{"formula": "a Si vacancy near the interface of nitrided SiO2 on the polar faces of 4H-SiC", "case": "3.2 Å into the 4H-SiC from interface 1, the Si face, (0001), of 4H-SiC against nitrided SiO2", "xc": "HISS", "remark": "one site in one model; a metastable level in HSE06; the defect moves or rebonds away from this site; a broken-symmetry spin state; the same calculation in HSE06 missed its lab check", "Fermi level above the 4H-SiC VBM at which charge states 0 and -1 have equal formation energy [eV]": 2.20}
{"formula": "V_O–H complex near the Al2O3/4H-SiC(0001) interface", "case": "0.8 Å into a-Al2O3 from interface 1, Al2O3/4H-SiC(0001) (Si face)", "xc": "TASK", "remark": "one site in one model; one charge is only metastable; the same calculation in HSE06 missed its lab check", "Fermi level above the 4H-SiC VBM at which charge states +1 and 0 have equal formation energy [eV]": 3.28}